First-principles data

## hexagonal Ti4GaAlN2 (P-6m2, No. 187)
r2SCAN results
net magnetic moment: 0.00 μB per atom

## monoclinic Ag2CdGeSe3S (Cm, No. 8)
HSE06 results
calculated band gap: 1.06 eV

## SnSi3O8 (P3221)
r2SCAN results
shear modulus: 27 GPa
Young's modulus: 64 GPa

## In2SnTe (I-42d)
r2SCAN+rVV10 with the gap of HSE06, with independent particles results
film's extinction coefficient k at 365 nm: 1.92
film's refractive index n at 365 nm: 3.28

## triclinic Pd13Se2 (P-1, No. 2)
r2SCAN results
shear modulus: 25 GPa
Young's modulus: 70 GPa

## ZnPt3O6 (Cmmm), temperature: 300
PBEsol results
lattice thermal conductivity in its best direction at 300 K by the Boltzmann equation in PBEsol: 29.93 W/(m K)
mean lattice thermal conductivity with one isotope of each element at 300 K by the Boltzmann equation in PBEsol: 24.07 W/(m K)
share of the heat-carrying phonons' scattering that is by four-phonon collisions at 300 K by the Boltzmann equation in PBEsol: 10.4 %
free path beyond which half of the heat is carried at 300 K by the Boltzmann equation in PBEsol: 110.6 nm
lattice thermal conductivity along a at 300 K by the Boltzmann equation in PBEsol: 23.16 W/(m K)
lattice thermal conductivity along b at 300 K by the Boltzmann equation in PBEsol: 17.88 W/(m K)

## protoenstatite (MgSiO3)
r2SCAN0, of the electrons alone, at long wavelengths results
birefringence: 0.003
refractive index: 1.600
lab value: size of the birefringence = 0.01 (protoenstatite, at 589 nm); MgSiO3 (enstatite): refractive index = 1.66 (at 589 nm, single listed value)

## tetragonal Ag2CuTaTe4(210) slab (P-42m, No. 111)
r2SCAN+rVV10 results
surface energy: 0.57 J/m²